alpha-Al2O3 in R-3c, interstitial H next to interstitial H, charge +2
functional: r²SCAN
QTAIM charge of a single Al atom 3.5 Å away from the defect centre: 2.51 e
QTAIM charge of a single Al atom 3.6 Å away from the defect centre: 2.51 e
QTAIM charge of a single Al atom 5.0 Å away from the defect centre: 2.51 e